Formula & Space group & Case & Functional & Remark & Result \\
\hline
RuPtNi2Ge4 & Pm & (010) plane strained biaxially by -0.75% & DFT (LDA) & doubtful & strain energy 0.870 meV/atom \\
ordered Sc0.8In0.2N & R-3m & uniaxial [11-20] strain of +1%, laterally clamped & PET-OMAD-S (machine-learned potential) & - & strain energy 1.406 meV/atom; σ (uniaxial, tension positive) 3.907 GPa \\
ordered TlIn0.5Ga0.5Se2 & I-42m & +4.5% [001] uniaxial strain & DFT-PBE & - & strain energy 11.59 meV/atom; σ (uniaxial, tension positive) 2.912 GPa \\
ScAlNb2O8 & C222 & (010) plane strained biaxially by +2.4% & DFT (r2SCAN) & - & strain energy 13.69 meV/atom; average in-plane normal stress (+ tensile, − compressive) 7.585 GPa \\
magnesium germanium nitride & R3m & (0001) plane strained biaxially by +0.8% & WC & - & strain energy 1.433 meV/atom; average in-plane normal stress (+ tensile, − compressive) 2.290 GPa \\
BiSb3Se4Te2 & Pm & (001) plane strained biaxially by +3% & PBE+D3(BJ) & - & strain energy 11.32 meV/atom; average in-plane normal stress (+ tensile, − compressive) 2.096 GPa \\
Ba2TiSnO6 & P4/mmm & (110) plane strained biaxially by +1% & DFT (r2SCAN) & - & strain energy 2.410 meV/atom; average in-plane normal stress (+ tensile, − compressive) 3.157 GPa \\
Cd2ZnSTe2 & Imm2 & +2% (001) biaxial strain, out-of-plane dimension fixed & DFT (LDA) & - & strain energy 7.340 meV/atom; average in-plane normal stress (+ tensile, − compressive) 2.207 GPa \\
InScO3 & P6_3/mmc & +1.5% (0001) biaxial strain, out-of-plane dimension fixed & MACE-MPA-0 (machine-learned potential) & - & strain energy 6.610 meV/atom; average in-plane normal stress (+ tensile, − compressive) 5.162 GPa \\
beta-quartz silicon dioxide & - & uniaxial [1-100] strain of +1.5%, laterally clamped & DFT-PBEsol & - & strain energy 1.695 meV/atom; σ (uniaxial, tension positive) 2.961 GPa \\
rutile stannic oxide & P4_2/mnm & (001) plane strained biaxially by +1% & rigid-ion Morse (force field) & - & strain energy 2.992 meV/atom; average in-plane normal stress (+ tensile, − compressive) 3.944 GPa \\
ordered Hf0.5Zr0.5O2 & Pmmn & (001) plane strained biaxially by -1% & PET-OMAD-S+D3(BJ) (machine-learned potential) & - & strain energy 3.961 meV/atom; average in-plane normal stress (+ tensile, − compressive) -6.025 GPa \\
ordered Ge0.5Si0.5O2 & I-4 & (110) plane strained biaxially by +2.4% & PET-OMat-S (machine-learned potential) & - & strain energy 4.286 meV/atom; average in-plane normal stress (+ tensile, − compressive) 1.738 GPa \\
BaSrZrSnO6 & F-43m & (001) plane strained biaxially by +2% & DFT (LDA) & - & strain energy 11.52 meV/atom; average in-plane normal stress (+ tensile, − compressive) 6.706 GPa \\
TaNb2VO10 & Pm & +2.4% uniaxial strain along [010] & DFT-PBE & - & strain energy 4.765 meV/atom; σ (uniaxial, tension positive) 4.798 GPa \\
Si5Ge3 & P-43m & +2.4% biaxial strain in the (111) plane & GFN1-xTB (tight binding) & - & strain energy 12.57 meV/atom; average in-plane normal stress (+ tensile, − compressive) 3.501 GPa \\